Computed values

## Sc2S2Se (R-3m)
LDA results
shear modulus (Hill average): 24.00 GPa
Young's modulus (Hill average): 60.69 GPa
elastic constant C11: 123.7 GPa
elastic constant C12: 32.56 GPa
elastic constant C13: 15.55 GPa

## Br6SnZr (C2/m)
vdW-DF results
shear modulus (Hill average): 7.21 GPa
Young's modulus (Hill average): 18.42 GPa
Poisson's ratio (Hill average): 0.278

## Ga2Mg3O6 (R3m)
PBEsol results
shear modulus (Hill average): 47.40 GPa
Young's modulus (Hill average): 128.7 GPa
elastic constant C11: 220.8 GPa
elastic constant C12: 145.9 GPa
elastic constant C13: 94.65 GPa

## As3B4Sb (P-43m)
PBEsol results
shear modulus (Hill average): 112.8 GPa
Young's modulus (Hill average): 262.1 GPa
elastic constant C11: 247.9 GPa
elastic constant C12: 69.79 GPa
elastic constant C44: 132.1 GPa

## CsPRbSbZn2 (P-3m1)
PBEsol results
shear modulus (Hill average): 19.28 GPa
Young's modulus (Hill average): 47.89 GPa
elastic constant C11: 78.29 GPa
elastic constant C12: 30.74 GPa
elastic constant C13: 8.99 GPa
elastic constant C33: 44.13 GPa

## Co2Cu3Hf3 (P-62m)
SevenNet-0 (machine-learned potential) results
remark: doubtful: it relaxed to a cell whose proportions differ from the given one's by over 8%
shear modulus (Hill average): 26.71 GPa
Young's modulus (Hill average): 74.18 GPa
elastic constant C11: 135.8 GPa
elastic constant C12: 80.68 GPa
elastic constant C13: 107.6 GPa
elastic constant C33: 157.5 GPa

## BaMgO6Sn2 (R3)
MACE-MPA-0 (machine-learned potential) results
shear modulus (Hill average): 50.48 GPa
Young's modulus (Hill average): 131.4 GPa
elastic constant C11: 234.8 GPa
elastic constant C12: 95.18 GPa
elastic constant C13: 53.27 GPa
elastic constant C33: 156.6 GPa

## Li2ReCl6 (P-31m)
rVV10 results
remark: not the ground state
shear modulus (Hill average): 9.81 GPa
Young's modulus (Hill average): 25.17 GPa
elastic constant C11: 50.41 GPa
elastic constant C12: 14.34 GPa
elastic constant C13: 6.55 GPa
elastic constant C33: 27.77 GPa

## HgMnSeTe (P-4m2)
PET-OMat-S (machine-learned potential) results
remark: not the ground state
shear modulus (Hill average): 12.35 GPa
Young's modulus (Hill average): 33.59 GPa
elastic constant C11: 62.06 GPa
elastic constant C12: 24.82 GPa
elastic constant C13: 35.33 GPa
elastic constant C33: 46.00 GPa

## CaSSeSr (R3m)
PBEsol results
shear modulus (Hill average): 34.23 GPa
Young's modulus (Hill average): 84.39 GPa
elastic constant C11: 94.96 GPa
elastic constant C12: 27.53 GPa
elastic constant C13: 34.92 GPa

## C3Hf2V2 (R3m)
MACE-MPA-0 (machine-learned potential) results
shear modulus (Hill average): 98.81 GPa
Young's modulus (Hill average): 257.6 GPa
elastic constant C11: 411.3 GPa
elastic constant C12: 136.8 GPa
elastic constant C13: 151.2 GPa
elastic constant C33: 288.8 GPa

## Cl6HgMnNa2 (R3)
PET-OMat-S (machine-learned potential) results
shear modulus (Hill average): 6.49 GPa
Young's modulus (Hill average): 18.17 GPa
elastic constant C11: 41.73 GPa
elastic constant C12: 27.73 GPa
elastic constant C13: 23.21 GPa
elastic constant C33: 42.43 GPa

## In2MnZr2S6 (C2/m)
MACE-MPA-0 (machine-learned potential) results
shear modulus (Hill average): 20.70 GPa
Young's modulus (Hill average): 49.69 GPa
Poisson's ratio (Hill average): 0.200
longitudinal speed of sound in a polycrystal: 3.671 km/s
transverse speed of sound in a polycrystal: 2.248 km/s
elastic Debye temperature: 255.1 K

## In7P2As3Sb2 (Cm)
PET-OMat-S (machine-learned potential) results
shear modulus (Hill average): 24.30 GPa
Young's modulus (Hill average): 61.96 GPa
Poisson's ratio (Hill average): 0.275
Vickers hardness (empirical estimate): 3.670 GPa
longitudinal speed of sound in a polycrystal: 3.885 km/s
transverse speed of sound in a polycrystal: 2.166 km/s

## Mg3HgS4 (Pmm2)
PET-OMat-S (machine-learned potential) results
shear modulus (Hill average): 18.56 GPa
Young's modulus (Hill average): 49.90 GPa
Poisson's ratio (Hill average): 0.344
longitudinal speed of sound in a polycrystal: 4.740 km/s
transverse speed of sound in a polycrystal: 2.311 km/s
elastic Debye temperature: 268.0 K

## AlCuPd2 (P4/mmm)
PET-MAD-S 1.6 (machine-learned potential) results
shear modulus (Hill average): 61.06 GPa
Young's modulus (Hill average): 160.7 GPa
elastic constant C11: 221.9 GPa
elastic constant C12: 95.99 GPa
elastic constant C13: 126.7 GPa
elastic constant C33: 169.2 GPa

## Co2Hf4NiPt (Pmm2)
PET-OMat-S (machine-learned potential) results
shear modulus (Hill average): 39.76 GPa
Young's modulus (Hill average): 110.2 GPa
Poisson's ratio (Hill average): 0.385
longitudinal speed of sound in a polycrystal: 3.981 km/s
transverse speed of sound in a polycrystal: 1.720 km/s
elastic Debye temperature: 226.0 K

## MgNbRu2 (Fm-3m)
PET-OMat-S (machine-learned potential) results
shear modulus (Hill average): 68.35 GPa
Young's modulus (Hill average): 182.5 GPa
elastic constant C11: 267.2 GPa
elastic constant C12: 142.8 GPa
elastic constant C44: 72.78 GPa
Poisson's ratio (Hill average): 0.335

## NbNi2Sn2Y (R3m)
MACE-MPA-0 (machine-learned potential) results
shear modulus (Hill average): 60.34 GPa
Young's modulus (Hill average): 154.4 GPa
elastic constant C11: 200.0 GPa
elastic constant C12: 75.41 GPa
elastic constant C13: 78.88 GPa
elastic constant C33: 185.4 GPa

## Al4CoRu5 (P4/mmm)
PET-OMat-S (machine-learned potential) results
shear modulus (Hill average): 94.30 GPa
Young's modulus (Hill average): 243.7 GPa
elastic constant C11: 277.1 GPa
elastic constant C12: 151.9 GPa
elastic constant C13: 159.2 GPa
elastic constant C33: 265.4 GPa

## AgInMgRu (P-42m)
MACE-MPA-0 (machine-learned potential) results
shear modulus (Hill average): 41.22 GPa
Young's modulus (Hill average): 109.0 GPa
elastic constant C11: 127.8 GPa
elastic constant C12: 91.87 GPa
elastic constant C13: 85.39 GPa
elastic constant C33: 137.6 GPa

## Ga8S3Se5 (P3m1)
MACE-MPA-0+D3(BJ) (machine-learned potential) results
shear modulus (Hill average): 22.01 GPa
Young's modulus (Hill average): 55.43 GPa
elastic constant C11: 101.4 GPa
elastic constant C12: 31.75 GPa
elastic constant C13: 14.04 GPa
elastic constant C33: 49.85 GPa

## Sc2Se2SnTe2 (P1)
SevenNet-0+D3(BJ) (machine-learned potential) results
shear modulus (Hill average): 16.30 GPa
Young's modulus (Hill average): 42.99 GPa
highest zone-centre vibration of the computed cell: 215.5 cm⁻¹
energy relative to the Imm2 order: -19.96 meV/atom
Poisson's ratio (Hill average): 0.318
longitudinal speed of sound in a polycrystal: 3.356 km/s

## CoSn (C2/m)
MACE-MPA-0 (machine-learned potential) results
shear modulus (Hill average): 62.89 GPa
Young's modulus (Hill average): 163.1 GPa
Poisson's ratio (Hill average): 0.296
longitudinal speed of sound in a polycrystal: 4.910 km/s
transverse speed of sound in a polycrystal: 2.642 km/s
elastic Debye temperature: 345.8 K